DFT results

With optB88-vdW, we obtain for a 2D sheet of WMoTe₂S₂ a near-Fermi-level density of states (DOS, window half-width ≈ 0.4 eV) of 0.259 states/eV per atom.
With r2SCAN meta-GGA, we obtain for intermetallic TaTiRu₃Co₃ (space group P4mm) a near-Fermi-level density of states (DOS, window half-width ≈ 0.4 eV) of 1.140 states/eV per atom.
Calculations on a neutral Ca vacancy in CaYPS (space group Pmmm) (under -1.6% of biaxial strain in the (100) plane (on the ordered crystal's own axes), 32-atom cell) with DFT (PBEsol) yield a near-Fermi-level density of states (DOS, window half-width ≈ 0.4 eV) of 0.227 states/eV per atom.
Calculations on the zirconium niobium tantalum silicide ZrNb₂TaSi₈ (space group C222) with rev-vdW-DF2 yield a near-Fermi-level density of states (DOS, window half-width ≈ 0.4 eV) of 0.300 states/eV per atom.
Calculations on Ga substituting for Ge in tin germanide Sn₇Ge (space group P4̄3m) (1 out of 4) with r2SCAN meta-GGA (remark: doubtful) yield a near-Fermi-level density of states (DOS, window half-width ≈ 0.4 eV) of 0.122 states/eV per atom.
With r2SCAN meta-GGA, we obtain for a neutral Ni antisite on the Fe site in intermetallic FeCoNi (space group P3m1) (periodic cell with 27 atoms) a near-Fermi-level density of states (DOS, window half-width ≈ 0.4 eV) of 0.969 states/eV per atom, a spin polarization near the Fermi level of -72.88 %, a net spin magnetisation per cell of 46.42 μ_B and a highest spin moment of any atom of 2.922 μ_B.
With DFT-LDA, we obtain for intermetallic LiIn (space group Pm3̄m) a near-Fermi-level density of states (DOS, window half-width ≈ 0.4 eV) of 0.288 states/eV per atom.
With optB88-vdW, we obtain for Bi substituting for Ti in a sheet of TiSe2 (14.3% Bi) a near-Fermi-level density of states (DOS, window half-width ≈ 0.4 eV) of 0.201 states/eV per atom.
Calculations on intermetallic RhNi₄ (space group Immm) with r²SCAN+rVV10 yield a near-Fermi-level density of states (DOS, window half-width ≈ 0.4 eV) of 1.118 states/eV per atom, a spin polarization near the Fermi level of -64.05 % and a highest spin moment of any atom of 0.827 μ_B.
With r2SCAN meta-GGA, we obtain for SnPtTe4 (space group P2/m) a near-Fermi-level density of states (DOS, window half-width ≈ 0.4 eV) of 0.362 states/eV per atom.
Calculations on TiHfCN (space group P4/mmm) (at a (001) biaxial strain of -1%, indices referred to the ordered structure's axes) with DFT (PBEsol) yield a near-Fermi-level density of states (DOS, window half-width ≈ 0.4 eV) of 0.269 states/eV per atom.
With DFT (PBE), we obtain for a neutral Ti monovacancy (next to 6 N) in Ti₂HfCN₂ (space group P3m1) (24-atom supercell at +2.4% (0001) epitaxial strain) a near-Fermi-level density of states (DOS, window half-width ≈ 0.4 eV) of 0.227 states/eV per atom.
Calculations on C substituting for N (next to 1 Nb and 4 Ta) in tantalum niobium nitride Ta₅NbN₆ (space group P6̄2m) (dopant: C, 5.56%) with r2SCAN meta-GGA yield a near-Fermi-level density of states (DOS, window half-width ≈ 0.4 eV) of 0.085 states/eV per atom.
Calculations on Ti4C3N (space group R-3m) with TPSS yield a near-Fermi-level density of states (DOS, window half-width ≈ 0.4 eV) of 0.214 states/eV per atom.
With DFT (PBEsol), we obtain for a neutral Bi monovacancy in zinc blende gallium bismide (space group F4̄3m) (periodic cell with 32 atoms) a near-Fermi-level density of states (DOS, window half-width ≈ 0.4 eV) of 0.387 states/eV per atom.
With r2SCAN meta-GGA, we obtain for Zr substituting for Hf in intermetallic HfFe₂ (space group Fd3̄m) (dopant: Zr, 25%) a near-Fermi-level density of states (DOS, window half-width ≈ 0.4 eV) of 0.487 states/eV per atom, a spin polarization near the Fermi level of 1.03 %, a net spin magnetisation per cell of 14.63 μ_B and a highest spin moment of any atom of 2.481 μ_B.
With TPSS, we obtain for TiSn₃S₄Te₂Se₂ (space group C2/m) a near-Fermi-level density of states (DOS, window half-width ≈ 0.4 eV) of 0.317 states/eV per atom.
Calculations on Si substituting for In (next to 1 As and 5 P) in In3P2As (space group I4/mmm) (1 in 15) with r2SCAN meta-GGA yield a near-Fermi-level density of states (DOS, window half-width ≈ 0.4 eV) of 0.387 states/eV per atom.
With DFT (PBE), we obtain for Sn₃SiGe₄ (space group P4̄3m) a near-Fermi-level density of states (DOS, window half-width ≈ 0.4 eV) of 0.070 states/eV per atom and a formation energy referenced to the F4̄3m phases of SiGe and SnGe of 32.48 meV atom⁻¹.
Calculations on a neutral Zr antisite on the Nb site in intermetallic ZrNb₂ (space group Fd3̄m) (periodic cell with 24 atoms) with DFT (PBEsol) yield a near-Fermi-level density of states (DOS, window half-width ≈ 0.4 eV) of 1.546 states/eV per atom.
Calculations on tetragonal perovskite CsAgF₃ with PBE+D3 yield a near-Fermi-level density of states (DOS, window half-width ≈ 0.4 eV) of 0.260 states/eV per atom.
Calculations on HfTiCo₃GeSi₃ (space group Pm) with DFT (PBE) yield a near-Fermi-level density of states (DOS, window half-width ≈ 0.4 eV) of 0.675 states/eV per atom.
With DFT (PBE), we obtain for the lead silicide PbSi₃ (space group R3m) a near-Fermi-level density of states (DOS, window half-width ≈ 0.4 eV) of 0.133 states/eV per atom.
With SCAN, we obtain for Ga₂AsSb (space group Cm) a near-Fermi-level density of states (DOS, window half-width ≈ 0.4 eV) of 0.038 states/eV per atom.